| Crystal | Case | Functional | Remark | Result |
|---|---|---|---|---|
| the second transition state in the aqueous cleavage of the Si-Si bond of SiH(SiH3)(OH)-SiH3 (a cluster model of silicon) by water (helped by H3PO4) | 3 further explicit waters, etchant at 1 mol/L, associative path; at this point: Si-Si breaks and 2 H transfers | B3LYP-D4/C-PCM | - | Si–Si_LG distance (LG: leaving group) 3.085 Å; imaginary frequency (absolute value) 77 1/cm |
| second intermediate in the aqueous cleavage of the Si-Si bond of SiH2F-SiH3 (a cluster model of silicon) by OH⁻ | 3 further explicit waters, etchant at 1 mol/L, associative path; at this point: with the bond broken and a new group on the center | B3LYP-D4/C-PCM | - | Si–Si_LG distance (LG: leaving group) 4.159 Å; new Si–O bond length 1.622 Å; angle between the newly bound group and the leaving group at the reaction center 43 deg |
| the first transition state in the aqueous oxidation of the Si-Si bond of Si(OH)F2-SiH3 (a cluster model of silicon) by HO2⁻ | 3 further explicit waters, etchant at 1 mol/L, multistep oxidation; at this point: Si-O forms and 2 H transfers | B3LYP-D4/C-PCM | - | Si–Si_LG distance (LG: leaving group) 2.331 Å; imaginary frequency (absolute value) 590 1/cm; length of the forming Si–O bond 2.942 Å; angle between the incoming and leaving groups at the reaction center 67 deg |
| first transition state in the aqueous oxidation of the Si-Si bond of Si(OH)3-SiH3 (a cluster model of silicon) by H2O2 | 6 further explicit waters, etchant at 1 mol/L, multistep oxidation; at this point: Si-O forms and H transfer | B3LYP-D4/C-PCM | - | Si–Si_LG distance (LG: leaving group) 2.359 Å; imaginary frequency (absolute value) 171 1/cm; length of the forming Si–O bond 2.065 Å; angle between the incoming and leaving groups at the reaction center 80 deg |
| second intermediate in the aqueous cleavage of the Si-Si bond of SiH2(OH)-SiH2F (a cluster model of silicon) by OH⁻ | 3 further explicit waters, etchant at 1 mol/L, associative path; at this point: with the bond broken and a new group on the center | B3LYP-D4/C-PCM | - | Si–Si_LG distance (LG: leaving group) 4.211 Å |
| intermediate in the aqueous oxidation of the Si-Si bond of SiH2(OH)-SiH2SiH3 (a cluster model of silicon) by H2O2 | 3 further explicit waters, etchant at 1 mol/L, multistep oxidation; at this point: adduct | B3LYP-D4/C-PCM | - | Si–Si_LG distance (LG: leaving group) 2.364 Å |
| fourth transition state in the aqueous oxidation of the Si-Si bond of SiHF2-SiH3 (a cluster model of silicon) by HO2⁻ | 3 further explicit waters, etchant at 1 mol/L, multistep oxidation; at this point: Si-O forms, Si-Si breaks and O-O breaks | B3LYP-D4/C-PCM | - | Si–Si_LG distance (LG: leaving group) 2.464 Å; imaginary frequency (absolute value) 354 1/cm |
| the gas-phase addition OsO4 + Si2H6 → OsO2(SiH3O)2 | - | ωB97X-D3(BJ) | - | distance between the formerly bonded Si atoms in the product 4.16 Å; residual Mayer bond order of the cleaved Si-Si bond in the product 0.00; Si-O distance (shorter new bond in the product) 1.67 Å; Si-O Mayer bond order (shorter new bond in the product) 1.02; Si-O distance (longer new bond in the product) 1.68 Å; Si-O Mayer bond order (longer new bond in the product) 1.01 |
| gas-phase conversion of Rh(acac) to Rh(SiH3)2(acac) by oxidative addition of Si2H6 | acac: acetylacetonate | ωB97X-D3(BJ) | a species has a lower, rearranged form; the bond is only partly broken in the product | distance between the formerly bonded Si atoms in the product 2.75 Å; residual Mayer bond order of the cleaved Si-Si bond in the product 0.35; Rh-Si distance (shorter new bond in the product) 2.12 Å; Rh-Si Mayer bond order (shorter new bond in the product) 1.19; Rh-Si distance (longer new bond in the product) 2.32 Å; Rh-Si Mayer bond order (longer new bond in the product) 0.84 |
| gaseous Si2 | name: disilicon | ωB97X-D3(BJ) | - | d(Si–Si) 2.219 Å |
| the second transition state in the aqueous cleavage of the Si-Si bond of Si(SiH3)2(OH)-SiH3 (a cluster model of silicon) by NH3 | 3 further explicit waters, etchant at 1 mol/L, direct path with no adduct; at this point: H transfer | B3LYP-D4/C-PCM | - | Si–Si_LG distance (LG: leaving group) 3.951 Å; imaginary frequency (absolute value) 1008 1/cm |
| reactant complex of the gas-phase oxidative addition Ru(dmbd)(CO)2 + Si2H6 → Ru(SiH3)2(dmbd)(CO)2 | singlet; dmbd: 2,3-dimethylbutadiene | ωB97X-D3(BJ) | - | Si–Si distance (breaking bond) 2.34 Å; Mayer index for the Si–Si bond that undergoes scission 0.93; Ru-Si distance, shorter of the reaction's new bonds 2.43 Å; Mayer BO of the shorter Ru-Si bond created by the reaction 0.68; Ru···Si separation for the longer bond made in the reaction 3.98 Å; Ru-Si Mayer index, longer of the reaction's new bonds 0.00 |
| second transition state in the aqueous cleavage of the Si-Si bond of Si(OH)3-SiH2OH (a cluster model of silicon) by OH⁻ | 3 further explicit waters, etchant at 1 mol/L, associative path; at this point: Si-Si breaks | B3LYP-D4/C-PCM | - | Si–Si_LG distance (LG: leaving group) 2.920 Å; imaginary frequency (absolute value) 188 1/cm |
| the second intermediate in the aqueous cleavage of the Si-Si bond of Si(GeH3)2(OH)-SiH3 (a cluster model of SiGe) by HF2⁻ | 3 further explicit waters, etchant at 1 mol/L, associative path; at this point: with the bond broken and a new group on the center | B3LYP-D4/C-PCM | - | Si–Si_LG distance (LG: leaving group) 4.127 Å; new Si–F bond length 1.649 Å; angle between the newly bound group and the leaving group at the reaction center 177 deg |
| second intermediate in the aqueous cleavage of the Si-Si bond of Si(SiH3)F2-SiH3 (a cluster model of silicon) by water (helped by HF) | 3 further explicit waters, etchant at 1 mol/L, associative path; at this point: with the bond broken and a new group on the center | B3LYP-D4/C-PCM | - | Si–Si_LG distance (LG: leaving group) 4.185 Å; new Si–O bond length 1.619 Å; angle between the newly bound group and the leaving group at the reaction center 44 deg |
| the second transition state in the aqueous cleavage of the Si-Si bond of Si(OH)2-Si on an edge of a ten-atom cage cut from silicon and capped with H, as on a (100) face (a cluster model of silicon) by water | 3 further explicit waters, in pure water, direct path with no adduct; at this point: 2 H transfers | B3LYP-D4/C-PCM | - | Si–Si_LG distance (LG: leaving group) 4.095 Å; imaginary frequency (absolute value) 995 1/cm |